interstitial hydrogen in amorphous InGaZnO4 quenched at 3 K/ps (model 8 (168 atoms/cell), Fermi level at E_C, reservoir ½H2) was studied in HSE06 (relaxed in HSE06) (remark: a learned potential made the glass; not checked against measurements; includes a lasting rearrangement of the glass), where its lowest formation energy over all sites for a hydroxyl next to two trapped electrons at charge -1 equals 0.54 eV.